* LiSbO2 (space group R-3m): GGA-PBE (remark: without LO-TO splitting) highest zone-center phonon frequency 408 cm-1